DFT results

r2SCAN+rVV10 predicts that the removal of one surface atom as SiF2(g) on HF-covered Si(111)-(2×2) adatom–rest-atom reconstruction (7.8 HF per nm², starting from the bare surface) (simulation cell with a 1.53 nm² cross-section parallel to the surface) (remark: not checked against measurements; a rebuilt layer, which a real surface needn't reach; an upper bound) has a lowest-energy removal cost among the sites examined, any ligands taken off the surface of 1.69 eV.
rev-vdW-DF2//r2SCAN+rVV10 gives the removal of one surface atom as Ir(g) on initially bare Ir(100), after adsorbing 13.6 N per nm² (1.18 nm² cell) (remark: not checked against measurements; a rebuilt layer, which a real surface needn't reach; an upper bound) a lowest-energy removal cost among the sites examined, any ligands taken off the surface of 8.94 eV.